Computed values

Within r²SCAN, Na<sub>2</sub>MgGeO<sub>4</sub> [I-4] is found to have a net magnetic moment of 0.00 μB per atom.
Ca2NiAs [Amm2] was studied in r²SCAN, where its net magnetic moment equals 0.10 μB per atom.
Within r²SCAN, KGa<sub>2</sub>Al<sub>2</sub> [I4/mmm] is found to have a net magnetic moment of 0.00 μB per atom.
Li<sub>5</sub>Bi<sub>6</sub> [Immm] was studied in GGA-PBE, where its net magnetic moment equals 0.00 μB per atom.
cubic perovskite RbMgF<sub>3</sub> was studied in r²SCAN, where its net magnetic moment equals 0.00 μB per atom.
Within r²SCAN, Li<sub>3</sub>Al<sub>4</sub> [P-4m2] is found to have a net magnetic moment of 0.00 μB per atom.
Li<sub>2</sub>MoO<sub>3</sub>(TeO<sub>3</sub>) [R3] was studied in r²SCAN, where its net magnetic moment equals 0.00 μB per atom.
Within r²SCAN, Ti<sub>4</sub>NbN<sub>5</sub> [I4/m] is found to have a net magnetic moment of 0.00 μB per atom.
CuAs<sub>3</sub> [Im-3m] was studied in r²SCAN, where its net magnetic moment equals 0.00 μB per atom.
KPt<sub>3</sub>AlSi [P-6m2] was studied in GGA-PBE, where its net magnetic moment equals 0.00 μB per atom.
Within r²SCAN, MgGa2 [Cmmm] is found to have a net magnetic moment of 0.00 μB per atom.
Within GGA-PBEsol, PdAg<sub>2</sub>Hg [P4/mmm] is found to have a net magnetic moment of 0.00 μB per atom.